Simulation summary

Task: estimate the r2SCAN result for sp²-bonded amorphous BN with a single Sc interstitial (net charge +3, mean of per-cell minimum-energy sites) (remark: this method missed its lab check; the glass is a bond-switching model).
Answer: distance from Sc to its nearest atom 2.15 Å

Q: What does r2SCAN give for Si-site Sc in the core of the 90° Si-core Shockley partial in cubic SiC (F-43m, no. 216) (Burgers vector 1/6⟨112⟩, line along ⟨110⟩, glide plane (111), core structure: glide set, with the double-period reconstruction, one defect per 12.3 Å of line)?
A: The distance from Sc to its nearest atom (in the bulk, charge -1) is 2.10 Å and the Löwdin charge of Sc (in the bulk, charge -1) is 1.04 e.